First-principles data

monoclinic zirconium dioxide, (Y_{Zr}–Si_{Zr}) defect complex, charge 0, spin 1/2, about C1 symmetry, nucleus: Zr with 7 O at 2.05 to 2.27 Å, 2.27 Å from the atom with the most spin by PBEsol on HSE06 geometries (remark: a lower, rearranged state exists) -> ⁹¹Zr quadrupole coupling constant C_Q -26.0 MHz, spin density integrated over the atom's Voronoi cell -0.005 electrons
breaking of the Ga-N bond in a cluster model of GaN, Ga(OH)F(H2O)-NHGa(OH)2(H2O), on reaction with F⁻ in the aqueous phase, 3 extra explicit H2O, [etchant] = 1 M, incoming ligand coordinates to the metal first by ωB97M-V/SMD//B3LYP-D4 (remark: this method missed its lab check; includes the metal's uptake of water; the metal may hold too few waters; forms with a further bridge, which can be much lower, were left out) -> electronic energy change on forming the reactant complex from the isolated reactants -86.6 kJ/mol, electronic energy change from the separated reactants to the first transition state (forming the Ga-F bond) -75.7 kJ/mol, electronic energy ΔE of the intact-bond intermediate with a new non-aqua ligand on the metal, measured from the isolated reactants -102.2 kJ/mol, electronic energy ΔE of the second TS (rupture of the Ga–N bond) measured from the separated reactants -44.4 kJ/mol, electronic energy of the exit-channel complex relative to the separated-reactant asymptote -112.2 kJ/mol
O vacancy near the interface of orthorhombic HfO2(100) on amorphous SiO2, d = 3.0 Å from interface 1 into a-SiO2, local coordination 2 × Si by HISS (remark: one site in one model; the same calculation in HSE06 missed its lab check) -> thermodynamic transition level (+2/0) with respect to the valence band maximum of orthorhombic HfO2 2.92 eV
a-HfO2 (6.7 OH/nm²), Si atom (in Br3Si; bonded to 3 Br, and to O of the surface) of reacted SiBr4 (split into Br3Si (on O) and Br (on Hf)), surface coverage 0.84 nm⁻² by r²SCAN ΔSCF on r²SCAN+rVV10 geometries (remark: its lab check passed, but had no case like this; one small patch, and a learned potential made the glass; other products may be lower) -> binding energy E_b of the silicon 2p3/2 level with respect to the vacuum level of the surface without adsorbates (calibrated to one measured line) 107.20 eV
β-Ga2O3 [C2/m], In on Ga's site next to Zn on Ga's site, charge 0, spin 1/2, on the Ga site with 4 O at a mean 1.84 Å and the Ga site with 6 O at a mean 2.00 Å, about Cs symmetry by DD-PBE0 on HSE06 geometries -> total gallium spin population -0.02 electrons, total indium spin population 0.00 electrons, total oxygen spin population 1.00 electrons, total zinc spin population 0.01 electrons
(10-14) NiCl2 with one additional NiCl2 unit, reaction Ni(OCH3)2* → Ni(OCH3)2(g) at the added Ni atom (originally bonded to 4 Cl), 1.44 nm² slab cell by RPBE//r²SCAN+rVV10 (remark: not checked against measurements) -> etch product desorption energy 0.49 eV
4H-silicon carbide, (Mg_{Si}–B_{Si}) defect complex, 4H polytype, charge -1, C1 symmetry, local vibrational mode: the highest of 3, mostly of atoms other than the defect's B, in a phonon gap by r²SCAN (remark: the ground state's spin is unsure) -> fraction of the mode's kinetic energy on a C atom 1.76 Å from the defect's B atom (larger fraction of 2 such atoms) 0.38, lesser of the fractional contributions to the mode kinetic energy from the 2 C neighbours 1.76 Å away from the B of the defect 0.16, fractional contribution of the defect's boron atom to the kinetic energy of the mode 0.09, fractional contribution to the mode kinetic energy from a C neighbour 1.78 Å away from the B of the defect 0.04
c-boron nitride, (H_{i}–S_{N}) defect complex, charge 0, atom: N with 4 B at 1.54 to 1.57 Å, 1.9 Å from the defect by PBEsol ΔSCF on r²SCAN geometries (remark: such values missed their lab check) -> N 1s XPS chemical shift relative to the defect-free host -0.42 eV
hafnium monocarbide [No. 225], Ir in solid solution, rich limits from the elemental reference phases or the onset of spontaneous vacancy formation, neglecting secondary compound phases by optB86b-vdW on r²SCAN geometries (remark: not checked against measurements) -> equilibrium interstitial diffusion activation energy Q in the Hf-rich limit, measured from its lowest-energy site 6.01 eV, equilibrium interstitial diffusion activation energy Q in the C-rich limit, measured from its lowest-energy site 7.43 eV
amorphous In-Ga-Zn oxide (In:Ga:Zn = 2:1:3), Zn atom (bonded to 4 O; 3.41 Å from the defect) at an O vacancy (charge +2; the missing O was bonded to 3 In and 1 Zn; nearest metals In at 2.1 Å, In at 2.4 Å, In at 2.7 Å, Zn at 2.8 Å and Zn at 3.4 Å) by HSE06 on r²SCAN geometries (remark: such values missed their lab check; a learned potential made the glass; includes a lasting rearrangement of the glass) -> QCC C_Q for Zn-67 -17.1 MHz
the gas-phase reaction PtO → Pt + O by CCSD(T)//PBE0-D3(BJ) (remark: not checked against measurements; a large T1 diagnostic; the program warned about an electronic state; spin-orbit coupling is treated only roughly; a ground state's spin is unsure) -> molar reaction enthalpy at 298 K 364.4 kJ/mol
amorphous In-Zn-O with In:Zn = 2:1, Zn atom (bonded to 4 O; to 5 O without the defect; 3.06 Å from the defect) at two interstitial H from a split H2 (charge 0; as one H on metal and a hydroxyl; the metals nearest to either H are Zn at 1.7 Å, In at 2.1 Å, In at 2.6 Å, In at 2.8 Å and In at 2.9 Å) by r²SCAN (remark: such values missed their lab check; a learned potential made the glass) -> QCC C_Q for Zn-67 26.3 MHz, η (EFG) 0.53